Within DFT (PBEsol), the (11-20) face of WC-type MoN (slab thickness = 10.1 Å) (remark: doubtful: it includes the strain energy of another functional's geometry) is found to have an E_surf of 2.23 J/m2.

The (100) surface of ZrTiO4 [Pmma] (7.8 Å film) was studied in PET-OMAD-S (machine-learned potential), where its E_surf equals 0.79 J/m2.

The (11-20) face of indium gallium aluminum phosphide In2GaAlP4 [P3m1] (slab thickness = 10.1 Å) was studied in PET-OMat-S (machine-learned potential), where its E_surf equals 0.54 J/m2.

Within SevenNet-l3i5 (machine-learned potential), the (010) surface of Ru3Rh [Pmmn] (4.3 Å film) is found to have an E_surf of 2.11 J/m2.

Within SevenNet-0 (machine-learned potential), the (0001) face of Zr2Ta3 intermetallic [R-3m] (slab thickness = 4.9 Å) is found to have an E_surf of 1.72 J/m2.

Within optB88-vdW, the (010) face of magnesium antimonide MgSb2 [P21/m] (slab thickness = 6.0 Å) (remark: doubtful: it includes the strain energy of another functional's geometry) is found to have an E_surf of 0.55 J/m2.

Within DFT (PBEsol), the (0001) surface of C40 CrSi2 [P6222] (6.4 Å film) (remark: doubtful: it includes the strain energy of another functional's geometry) is found to have an E_surf of 2.18 J/m2.

The (010) face of Fe3Co2Ni intermetallic [Cmmm] (slab thickness = 5.8 Å) was studied in DFT (PBE), where its E_surf equals 2.32 J/m2.

Experimentally, TiO2 (rutile, P42/mnm) has a mean surface energy of 2.2 J/m² (calorimetry). The (010) face of TiO2-II [Pbcn] (slab thickness = 8.2 Å) was studied in DFT (PBEsol), where its E_surf equals 1.00 J/m2.

Within MACE-MPA-0 (machine-learned potential), the (100) face of CoCu intermetallic [C2/m] (slab thickness = 20.6 Å) is found to have an E_surf of 1.57 J/m2.

The (10-10) face of AlZr2N MAX phase (slab thickness = 8.5 Å) was studied in DFT (PBE), where its E_surf equals 2.11 J/m2.

The (110) surface of HfSiO4 [I41/amd] (4.7 Å film) was studied in DFT (PBE), where its E_surf equals 1.20 J/m2.

The (110) face of CsCl-type CsI (slab thickness = 9.6 Å) was studied in RPBE+D3(BJ) (remark: doubtful: it includes the strain energy of another functional's geometry), where its E_surf equals 0.45 J/m2.

Within PET-MAD-S 1.6 (machine-learned potential), the (010) face of ordered Cd0.25Zn0.75S [Amm2] (slab thickness = 4.7 Å) is found to have an E_surf of 1.60 J/m2.

Within DFT (PBEsol), the (100) face of sodium tantalum oxide NaTaO3 [Cmcm] (slab thickness = 3.6 Å) (remark: doubtful: it includes the strain energy of another functional's geometry) is found to have an E_surf of 0.41 J/m2.

The (010) face of ordered Ge0.5Si0.5O2 [Cmmm] (slab thickness = 9.3 Å) was studied in PBE+D3 (remark: doubtful: it includes the strain energy of another functional's geometry), where its E_surf equals 1.30 J/m2.